Calculated properties

## CH2CCCHCHCHCC* → CH2CCCHCHCH* + C2* on Al/Ir-terminated IrAl(110)
rev-vdW-DF2 results
C–C separation in the transition state of the bond undergoing scission: 2.01 Å
magnitude of the imaginary frequency at the transition state in the rigid-slab approximation: 352 cm^-1
Q_ads^TS (Bader, net): -2.24 e
ZPE correction to the forward barrier: -0.05 eV

## O at the coincidence interface of Cu(111) with O-terminated α-Al2O3(0001), one solute atom per 0.72 nm², matched at 13:4 surface cells, rotated by 13.9°, Al2O3 strained by -4.2% and -4.2%
GGA-PBEsol results
remark: not checked against measurements; an idealized interface, with no sites tried inside the Al2O3
segregation energy at the most stable site, relative to an interstitial site in bulk Cu (negative = favorable segregation): -1.14 eV

## bare Ge(100), with buckled dimers (p(2×2)), O atom (bonded to C, and to Ge of the surface) of intact adsorbed acetic acid, coverage 0.78 per nm²
PBEsol ΔSCF on r2SCAN+rVV10 geometries results
remark: less sure, as electrons probably drifted into a level that the hole pulls down
O 1s XPS peak position on a binding-energy scale zeroed at the adsorbate-free surface's vacuum level and calibrated with one measured line: 538.05 eV

## SiH4(ads) on clean Pt(111), coverage 0.94 per nm², reacted: split into SiH (on Pt) and 3 × H (on Pt), 3 Si-H bonds opened
vdW-DF2 results
remark: the same calculation in r2SCAN+rVV10 missed its lab check
reactive chemisorption energy, gas-phase reference (negative = exothermic): -1.84 eV